DFT results

We ran r2SCAN+D4 on SbAsF₈ in P1 and found that its formation energy is -2.4 eV per atom. When Hf₂Re₂SiH₅ in P4/nmm is calculated with DFT-r2SCAN, the formation energy is -0.3 eV per atom. In experiments on Fe2Al5 (Cmcm), the formation enthalpy is -178 kJ/mol (298 K, reaction of elemental powders, possibly incomplete, DSC reaction synthesis). When Fe₂Al₅ intermetallic in C2/m (without spin polarization) is calculated with DFT-r2SCAN, the formation energy is -0.2 eV per atom. We ran DFT-PBE on Gd₂NiZn₃ intermetallic in Pmc2₁ and found that its formation energy is -0.4 eV per atom. We ran DFT-PBEsol on the silver nickel oxide Ag₂NiO₂ in R3̄m and found that its formation energy is -0.5 eV per atom. We ran r2SCAN+U on CoTeCl₅F in P1 and found that its formation energy is -1.0 eV per atom. We ran DFT-r2SCAN on InAsF₆ in R3̄ and found that its formation energy is -2.3 eV per atom. We ran DFT-r2SCAN on the zirconium nickel hydride ZrNiH₃ in Cmcm and found that its formation energy is -0.5 eV per atom. We ran r2SCAN+rVV10 on the tantalum palladium sulfide Ta₄PdS₂ in I4/mmm and found that its formation energy is -0.5 eV per atom. When NaLiSb₂O₆ in P3̄1m is calculated with DFT-HSE06, the formation energy is -1.6 eV per atom. When Cs₂NaAu₆Bi intermetallic in Fm3̄m is calculated with DFT-r2SCAN, the formation energy is 0.1 eV per atom. When VRh3Ir4 in P4/mmm is calculated with DFT-r2SCAN, the formation energy is -0.3 eV per atom.